r2SCAN+rVV10 run on C₂₆H₃₀Cu₂N₄O₁₀ in P1̄ finished: mean Bader charge on nitrogen atoms = -1.32 e, mean Bader charge on hydrogen atoms = 0.08 e, mean Bader charge on copper atoms = 1.19 e, mean Bader charge on carbon atoms = 0.49 e, mean Bader charge on oxygen atoms = -1.22 e
DFT-r2SCAN run on C-type Ho₂O₃ finished: electric field gradient V_zz at O = 1.44 ×10²¹ V/m², η_Q(O) = 0.53, magnitude of the O quadrupole coupling constant = 0.893 MHz, position of the highest-frequency peak in the oxygen NQR spectrum = 0.255 MHz